gaseous BCl(OH2), name: aquachloroboron; ωB97M-V//ωB97X-D3(BJ) (remark: the ion is at best metastable); B 2p character of the excess-electron orbital in the relaxed anion 82 %; Cl 3p character of the excess-electron orbital in the relaxed anion 9 %; proportion of the added electron's orbital lying outside the occupied shells of the free atoms at the optimized anion geometry 5 %; root-mean-square (RMS) radius of the orbital occupied by the extra electron in the geometry-optimized anion 1.9 Å
gaseous BF3, name: boron trifluoride; ωB97M-V//ωB97X-D3(BJ) (remark: the ion is at best metastable); B 2p character of the excess-electron orbital in the relaxed anion 30 %; B 2s character of the excess-electron orbital in the relaxed anion 29 %; F 2p character of the excess-electron orbital in the relaxed anion 15 %; proportion of the added electron's orbital lying outside the occupied shells of the free atoms at the optimized anion geometry 24 %; root-mean-square (RMS) radius of the orbital occupied by the extra electron in the geometry-optimized anion 2.1 Å
gaseous BH2(vinyl), name: vinylborane; ωB97M-V//ωB97X-D3(BJ); B 2p character of the excess-electron orbital in the relaxed anion 51 %; C 2p character of the excess-electron orbital in the relaxed anion 47 %; root-mean-square (RMS) radius of the orbital occupied by the extra electron in the geometry-optimized anion 2.1 Å
gaseous BCl2(NHMe), name: dichloro(methylamino)borane; ωB97M-V//ωB97X-D3(BJ) (remark: the ion is at best metastable); B 2p character of the excess-electron orbital in the relaxed anion 36 %; B 2s character of the excess-electron orbital in the relaxed anion 17 %; Cl 3p character of the excess-electron orbital in the relaxed anion 14 %; N 2p character of the excess-electron orbital in the relaxed anion 10 %; proportion of the added electron's orbital lying outside the occupied shells of the free atoms at the optimized anion geometry 20 %; root-mean-square (RMS) radius of the orbital occupied by the extra electron in the geometry-optimized anion 2.2 Å